the reaction HI* → H* + I* on Mo/N-terminated β-Mo2N(001) by RPBE//rev-vdW-DF2 → activation energy from the adsorbed reactant 0.23 eV, apparent activation energy relative to the gas-phase reactant 0.07 eV
elementary step CH3CHNHCH3* + * → CH3CNHCH3* + H* on Ru(10-15) by rev-vdW-DF2 (remark: this method missed its lab check) → activation energy from the adsorbed reactant 0.54 eV
reaction Mo(PhEt)2* → Mo(cyclo[C(CHCH3)CHCHCHCHCH])(PhEt)* + H* on Mo(110) precovered with 9.1 O per nm², 1.75 nm² cell, PhEt: ethylbenzene by RPBE//rev-vdW-DF2 (remark: includes a transfer of charge that depends on the cell, and is probably overstated) → activation energy from the adsorbed reactant 2.13 eV
the reaction AlH(N(CH3)3)* → AlH* + N(CH3)3* on Al/Rh-terminated RhAl(110) by optB88-vdW//rev-vdW-DF2 (remark: the same calculation in rev-vdW-DF2 missed its lab check; further bonds break past the saddle) → activation energy from the adsorbed reactant 1.14 eV
reaction Rh(acac)(cod)* → Rh(CH3C(O)CHC(CH2)O)(cod)* + H* on Rh(111), acac: acetylacetonate, cod: 1,5-cyclooctadiene by rev-vdW-DF2 (remark: this method missed its lab check) → activation energy from the adsorbed reactant 0.44 eV, apparent activation energy relative to the gas-phase reactant -2.24 eV
reaction Ta((CH3)3CN)(N(CH3)2)3(NH)* → Ta((CH3)3CN)(HN(CH3)2)(N(CH3)2)2N* on N-terminated ε-TaN(10-11) by optB88-vdW//rev-vdW-DF2 (remark: the same calculation in rev-vdW-DF2 missed its lab check) → activation energy from the adsorbed reactant 1.22 eV
SiH2I(ads) → SiH2(ads) + I(ads) on Si-terminated tetragonal MoSi2(112) by optB88-vdW//rev-vdW-DF2 (remark: the same calculation in rev-vdW-DF2 missed its lab check) → activation energy from the adsorbed reactant 0.40 eV
cyclo[C(CH2CH3)(SiH2)CHCHCHCH]* to cyclo[C(CH2CH3)(SiH)CHCHCHCH]* + H* over Ru/Si-terminated CsCl-type RuSi(110) by r2SCAN+rVV10//rev-vdW-DF2 (remark: the same calculation in rev-vdW-DF2 missed its lab check) → activation energy from the adsorbed reactant 0.60 eV
reaction AlH2(N(CH3)3)* → AlH2* + N(CH3)3* on Al-terminated θ-CuAl2(001) by RPBE//rev-vdW-DF2 → activation energy from the adsorbed reactant 0.79 eV
surface reaction SiH3N(C(CH3)(NCH(CH3)2))(CH(CH3)2)(ads) → iPr-amd(ads) + SiH3(ads) on CoSi2(111) with Si termination, iPr-amd: N,N'-diisopropylacetamidinate by rev-vdW-DF2 (remark: this method missed its lab check) → activation energy from the adsorbed reactant 0.79 eV, apparent activation energy relative to the gas-phase reactant -0.19 eV
I elimination from adsorbed cyclo[CH(SiI3)CHCHCHCH] to adsorbed cyclo[CH(SiI2)CHCHCHCH] plus adsorbed I on the Si-terminated NbSi2(10-12) surface by RPBE//rev-vdW-DF2 (remark: the surface itself rearranges; the barrier may be too low, as DFT didn't follow the whole path; the reactant is unbound in this method, so this means little) → activation energy from the adsorbed reactant 0.62 eV
surface reaction Ni(CH2CHCH2)(CH2CHCH)(a) → Ni(CH2CHCH2)(a) + CH2CHCH(a) over Ni-terminated Ni2Si(100) (δ phase, axes b < a < c) by RPBE//rev-vdW-DF2 (remark: the saddle has no imaginary mode on a rigid slab) → activation energy from the adsorbed reactant 0.42 eV
*SiClF3 → *SiClF2 + *F on Mo3Si(110) (Si-terminated) by rev-vdW-DF2 (remark: this method missed its lab check) → activation energy from the adsorbed reactant 0.61 eV, apparent activation energy relative to the gas-phase reactant 0.34 eV
reaction Ti(N(CH3)2)(Cp)* → Ti(N(CH3)2)* + (Cp)* on Al-terminated γ-TiAl(110) by r2SCAN+rVV10//rev-vdW-DF2 (remark: the same calculation in rev-vdW-DF2 missed its lab check; the energy of spin polarization is rev-vdW-DF2's; the slab's lower magnetic state isn't used) → activation energy from the adsorbed reactant 2.35 eV
Ti(NH3)F3* → TiF3* + NH3* on N/Ti-terminated TiN(100) by r2SCAN+rVV10//rev-vdW-DF2 (remark: the same calculation in rev-vdW-DF2 missed its lab check) → activation energy from the adsorbed reactant 0.94 eV
the reaction AlH(CH3CH(CH3)O)* → AlH* + CH3CH(CH3)O* on Al-terminated Al3Ti(110) by RPBE//rev-vdW-DF2 (remark: the saddle has no imaginary mode on a rigid slab) → activation energy from the adsorbed reactant 0.64 eV